Simulation summary

2×1-reconstructed Si(001) with rebonded SB steps, otherwise H-terminated, reaction Si2H6(g) → Si2H5* + H* (dissociative adsorption; Si2H5 goes to the Ge atom and H to the Si atom) at two neighbouring rebonded atoms at a step's foot (bare Si and bare Ge), 4.73 nm² surface cell
functional: RPBE//r²SCAN+rVV10
remark: not checked against measurements
E_ads before reaction (negative = bound): 0.01 eV
E(product) − E(separated reactants): -1.71 eV

LaAlO3 with the perovskite structure, (001) film at +3% biaxial strain, space group Imma, pseudocubic axes a ≤ b, single domain at 0 K and fixed strain
functional: r²SCAN+rVV10 with PBEsol's Born charges and ε∞
remark: not checked against measurements
lowest principal static k-value: 23.6
principal static dielectric constant ε2 (ε1 ≤ ε2 ≤ ε3): 31.4
highest principal value of the static permittivity tensor: 41.1

reaction TiCl4(g) + 5/2 SiHCl3(g) + 3/2 H2(g) → TiSi(s) + 3/2 SiCl4(g) + 11/2 HCl(g)
functional: RPBE//rev-vdW-DF2
remark: this method missed its lab check, putting depositions too far uphill
electronic energy of reaction: 4.41 eV
Gibbs reaction energy at 200 °C, all gases at 1 bar each: 3.26 eV
Gibbs reaction energy at 300 °C, all gases at 1 bar each: 3.03 eV
Gibbs reaction energy at 400 °C, all gases at 1 bar each: 2.80 eV

Au_4 on clean TiN(100), most stable of the structures adsorbed flat
functional: r²SCAN+rVV10
closest Au···Au contact within the cluster: 2.59 Å
distance to the nearest surface Ti atom: 2.66 Å
cluster net charge from Bader analysis: -1.32 e
total Hirshfeld spin moment of the cluster: 0.0 μ_B
energy to detach the cluster from the support with its shape held frozen (positive if bound): 6.74 eV

a random wurtzite Ga0.25In0.75N alloy
functional: r2SCAN meta-GGA
average net Bader charge of In: 1.56 e
average net Bader charge of Ga: 1.65 e
average net Bader charge of N: -1.58 e

Si(111) surface whose outermost atoms are each bonded to one terminal H, ordered monolayer of the alkene C10H20 (Si-H* + R-CH=CH2 → Si-CH2CH2R*, R = octyl)
functional: BEEF-vdW on rev-vdW-DF2 geometries
remark: this kind of calculation missed its lab check
energetically most favorable coverage on a per-molecule basis (out of 3.13, 3.91 and 5.21): 3.91 molecules/nm²

(0001) face of ruthenium with 25% of its hcp hollows filled by oxygen in a 2×2 superstructure, surface Ru atom (bonded to H and 9 Ru; 1.2 Å below the adsorbate-free surface's top heavy atom; one of 3 alike) beside intact adsorbed GaEt3, at a coverage of 0.99/nm²
functional: PBEsol ΔSCF on r²SCAN+rVV10 geometries
remark: its lab check passed, but had no case like this; at best metastable, as a reacted form is lower
Ru 3d5/2 binding energy (referenced to the Fermi level, calibrated to one measured line): 279.62 eV
Ru 3d5/2 CLS relative to the substrate component: -0.37 eV

the reaction CH3C(C)CH* → CH3CC* + CH* on Al/Sc-terminated Al3Sc(111)
functional: optB88-vdW//rev-vdW-DF2
remark: not checked against measurements
energy change of the surface reaction, each species adsorbed on its own: 0.57 eV

paired Mg_Zn and V_O at the 180° DW on (21-30) in wz-ZnO, an IDB* broken by a kink at every 2.5 cells, which steps forward by shifting these kinks along, carrying one defect of charge 0 on every 89 Å² of wall, placed at (0.333, 0.667, 0) and (0.333, 0.667, -0.5) in the cell of the non-polar parent
functional: r²SCAN+rVV10
shortest bond length of Mg at its most favourable position at the domain wall: 1.92 Å
QTAIM (Bader) net charge of Mg at its lowest-energy position at the domain wall: 1.73 e
shortest Mg bond length in the preferred domain: 1.95 Å
Bader charge of Mg in its preferred domain: 1.73 e

amorphous Al2O3 on amorphous In3GaZn2O8, Al atom (bonded to 5 O at 1.83 to 1.89 Å; 2.6 Å from the defect's centre; 4.9 Å into the amorphous Al2O3 from the interface) at interstitial H (charge +1; 4.1 Å into the amorphous Al2O3 from the interface) in a stack
functional: HSE06 hybrid DFT
remark: one small model of the interface; includes a wider rearrangement of the stack
q_IAO(Al) in the ground state: 1.33 e

adsorbate-free monoclinic HfO2(-111), one impact of a neutral 5 eV F atom, incident along the normal, on a line that passes 0.80 Å from O 1.2 Å below the top and 1.59 Å from Hf 1.2 Å below the top, slab at 0 K, at the moment of the greatest force on the projectile
functional: RPBE on r²SCAN geometries
remark: not checked against measurements; one trajectory, not a mean
potential energy referenced to the undisturbed surface and a distant projectile: 2.66 eV

AlCp adsorbed on Al/Ir-terminated IrAl(110)
functional: r²SCAN+rVV10//rev-vdW-DF2
remark: the same calculation in rev-vdW-DF2 missed its lab check on binding energies
ΔG of adsorption at 200 °C and a pressure of 10 Pa, harmonic adsorbate model: -2.66 eV
ΔG of adsorption at 300 °C and a pressure of 10 Pa, harmonic adsorbate model: -2.41 eV
ΔG of adsorption at 400 °C and a pressure of 10 Pa, harmonic adsorbate model: -2.17 eV

gas-phase dissociative ionization e⁻ + ZrMe2 → ZrMe + CH3⁺ + 2 e⁻
functional: B2GP-PLYP-D3(BJ)//ωB97X-D3(BJ)
remark: not checked against measurements; a ground state's spin is unsure; spin-contaminated
thermodynamic threshold energy at 0 K: 12.75 eV

the gas-phase reaction WI3 → WI2 + I
functional: PBE0-D3(BJ)
reactant W-I distance to the leaving group: 2.576 Å
total Wiberg-Mayer bond order to the dissociating ligand: 1.07
relaxed force constant of the bond that breaks: 203 N/m
net charge on the dissociating ligand in the undissociated reactant from Bader analysis: -0.38 e
bond snapping energy (electronic, unrelaxed fragments): 332 kJ/mol

conversion of surface-bound NH3 to surface-bound NH2 and one H adatom on Ir(111) with acac preadsorbed at an areal density of 3.1 nm⁻², 1.61 nm² cell, acac: acetylacetonate
functional: harmonic transition-state theory on r²SCAN+rVV10//rev-vdW-DF2
remark: the same calculation in rev-vdW-DF2 missed its lab check on clean surfaces' barriers; the layer has a lower arrangement that the search missed; the layer rearranges into a lower form than its reference; the search may have missed a lower arrangement of the layer
decadic logarithm of the reactive sticking coefficient at 300 °C in the absence of blocking by the layer: -5.2

bare W(110) surface, surface W atom (bonded to 10 W, and to Si of the adsorbate; 0.1 Å above the adsorbate-free surface's top heavy atom) beside reacted SiH2I2 (split into SiH2 (on W) and 2 × I (on W)), at a coverage of 0.88/nm²
functional: r²SCAN on r²SCAN+rVV10 geometries
remark: other products may be lower
net Bader charge of the tungsten atom in the ground state: 0.08 e
Bader charge on W in the core-hole state, including the charge of the hole: -0.53 e

H-transfer step from adsorbed AlHCl2 to the Cu(111) surface, AlHCl2* → AlCl2* + H*
functional: RPBE//rev-vdW-DF2
remark: this method puts whole depositions too far uphill
energy change of the surface reaction, each species adsorbed on its own: -0.21 eV

neutral Hf atom interacting with a second neutral Hf atom in vacuum, lowest electronic state found, head-on collision, vs. center-of-mass energy
functional: scalar-relativistic Hartree-Fock
remark: not checked against measurements; lacks spin-orbit coupling, which matters here
minimum interatomic separation R_min in a collision at 3 eV: 1.987 Å
minimum interatomic separation R_min in a collision at 10 eV: 1.734 Å
minimum interatomic separation R_min in a collision at 30 eV: 1.482 Å
minimum interatomic separation R_min in a collision at 100 eV: 1.205 Å

bare Cu(111) versus amorphous HfO2 with 6.7 OH per nm², initial uptake of HfI4 with no inhibitor, precursor at 10 Pa
functional: transition-state theory on rev-vdW-DF2//r²SCAN+rVV10 (no better than guessing on published processes)
remark: this method missed its lab check on sticking probabilities; first steps on ideal surfaces, not a film's selectivity; one patch of a glass that a learned potential made; this approach missed its lab check on selectivity; uptake on Cu(111) may be too high; uptake on HfO2 may be too high
lg of the substrate-to-substrate uptake rate ratio, Cu(111) divided by HfO2, T = 150 °C: 0.0
lg of the substrate-to-substrate uptake rate ratio, Cu(111) divided by HfO2, T = 250 °C: 0.0
lg of the substrate-to-substrate uptake rate ratio, Cu(111) divided by HfO2, T = 350 °C: -0.9

substitutional F at the O site in a-InGaZnO with In:Ga:Zn = 1:3:6, O site originally coordinated by two Ga at 1.87 and 1.95 Å and two Zn at 1.99 and 2.33 Å
functional: HSE06 hybrid DFT
remark: a learned potential made the glass; not checked against measurements; one site in one model
(-1/+1) transition level below the conduction band: -0.43 eV

trivalent silicon defect (neighbors: 2 Ge + 1 O) near the interface of Si-lattice-matched strained Si0.75Ge0.25(001) with a HfO2-on-SiO2 dielectric, 0.4 Å into the Si0.75Ge0.25 from interface 4, the lower (001) face of Si0.75Ge0.25 against SiO2, total charge 0, reaction: Si-H + H′2 → Si-H′ + HH′
functional: r²SCAN+rVV10
remark: one path at one site in one model; the same calculation in HSE06 missed its lab check
relative energy of the transition structure (zero: neutral passivated defect alone + gaseous H2): 2.07 eV
FS energy vs. lone neutral passivated center and H2(g): -0.27 eV

amorphous SiO2 with an areal OH density of 4.1 groups/nm², reaction O-H* + SiH3(NSi2H6) → O-SiH2(NSi2H6)* + H2 (first ligand exchange), 1.45 nm² surface cell
functional: ωB97M-V//r²SCAN+rVV10 with a CCSD(T) cluster correction
remark: r2SCAN+rVV10 missed its lab check on barriers; one patch of a glass that a learned potential made
barrier height referenced to the adsorbed state: 1.78 eV
relative energy of the transition state (zero = separated reactants): 1.01 eV
reverse barrier height with respect to the products in their adsorbed state: 2.47 eV
Ea,overall incl. desorption (largest energy increase from any state to a later one): 1.78 eV

amorphous Al2O3 with 7.2 F per nm², Cl atom (bonded to B, and to Al of the surface; Cl-B 2.08 Å, Cl-surface Al 2.25 Å) of intact adsorbed BCl3, coverage 0.90 per nm²
functional: HSE06 ΔSCF on r²SCAN+rVV10 geometries
remark: not checked against measurements; one small patch, and a learned potential made the glass; the surface is metastable, as it has a lower form; partly dissociated, with a bond stretched by over 18%; at best metastable, as a reacted form is lower; a bond of the surface opens
Cl 2p3/2 core-level shift with respect to B-bound Cl in gaseous BCl3: -0.68 eV

Al3Ti in I4/mmm, off-center Cl on Ti's site, D022 structure
functional: r²SCAN + defect scattering theory
remark: not checked against measurements
orientationally averaged specific residual resistivity (dilute limit): 42.1 μΩ cm per at.%
a-axis residual resistivity per atomic percent in the dilute limit: 39.0 μΩ cm per at.%
specific residual resistivity along the c axis (dilute limit): 48.2 μΩ cm per at.%